Simulation summary

r2SCAN+D3(BJ) gives the neutral Sn$_{\mathrm{Zr}}$ defect in Sn$_{2}$ZrSe$_{6}$ in P$\bar{3}$m1, trigonal (36-atom supercell, elemental reference states) a defect formation energy of 3.95 eV.
MACE-MPA-0 (machine-learned potential) gives a neutral Al vacancy (site 4 of 5) in Ti3CoAl8 in P2/m (24-atom cell, from the pure elements) a defect formation energy of 2.13 eV.
DFT-PBEsol gives the neutral v$_{\mathrm{B}}$ defect in GaBP$_{2}$ in Pmc2$_{1}$, orthorhombic (32-atom supercell, elemental reference states) a defect formation energy of 2.54 eV.
r2SCAN+D3(BJ) predicts that the neutral v$_{\mathrm{Ag}}$ defect in RhAg$_{2}$Cl$_{6}$ in R$\bar{3}$, rhombohedral (36-atom supercell, elemental reference states) has a defect formation energy of 1.34 eV.
DFT-HSE06 gives the neutral H$_{\mathrm{i}}$ defect in BiAg$_{2}$NaBr$_{6}$ in R3, rhombohedral (30-atom supercell, elemental reference states) (remark: doubtful: it includes the strain energy of another functional's geometry) a defect formation energy of 2.51 eV.
PET-OMat-S (machine-learned potential) predicts that the neutral v$_{\mathrm{C}}$ defect (site 2 of 3) in Zr$_{5}$HfC$_{5}$ in P$\bar{1}$, triclinic (33-atom supercell, elemental reference states) has a defect formation energy of 1.38 eV.
DFT-PBEsol gives the neutral O$_{\mathrm{i}}$ defect in Sn$_{3}$Si$_{5}$ in Pm, monoclinic (32-atom supercell, Sn-rich conditions) a defect formation energy of -2.81 eV.
optB86b-vdW predicts that the neutral v$_{\mathrm{Se}}$ defect (next to 1 Cd, 1 Mg and 2 Zn) in ZnCdMgSe$_{3}$ in Cm, monoclinic (36-atom supercell, elemental reference states) (remark: doubtful: it includes the strain energy of another functional's geometry) has a defect formation energy of 3.00 eV.
PET-OMat-S (machine-learned potential) gives the neutral Rh$_{\mathrm{Ga}}$ defect in Ga$_{3}$PdRh$_{2}$Sc$_{3}$ in P31m, trigonal (27-atom supercell, elemental reference states) a defect formation energy of 0.67 eV.
DFT-HSE06 gives the neutral Sn$_{\mathrm{Te}}$ defect (site 2 of 2) in SnSTe in C2, monoclinic (24-atom supercell, elemental reference states) (remark: doubtful: it includes the strain energy of another functional's geometry) a defect formation energy of -0.10 eV.
DFT-r2SCAN gives the neutral C$_{\mathrm{i}}$ defect in InAg$_{2}$ in Pnma, orthorhombic (24-atom supercell, Ag-rich conditions) a defect formation energy of 3.52 eV.
DFT (LDA) gives the neutral Ti$_{\mathrm{Ta}}$ defect in MoTa$_{2}$Ti$_{6}$ in P$\bar{3}$, trigonal (27-atom supercell, elemental reference states) (remark: doubtful: it includes the strain energy of another functional's geometry) a defect formation energy of -0.10 eV.